DFT results

compound; space group; case; method; result
orthorhombic GeSi2O6; C222, orthorhombic; external pressure of 12 GPa; rigid-ion Morse (force field); volume 13.7 Å³ per atom
ZrMoSe3Te; P3m1; -0.8% biaxial strain in the (0001) plane; r²SCAN+rVV10; volume 23.8 Å³ per atom
cubic HfNbCl6; Fm-3m, cubic; -; SCAN; calculated band gap 0.00 eV
orthorhombic Ti2TaMo3; Cmmm, orthorhombic; +1% isotropic strain within the (001) plane; PET-OMAD-S (machine-learned potential); "energy relative to the unstrained cell 1.823 meV/atom; mean in-plane stress, positive in tension 1.889 GPa"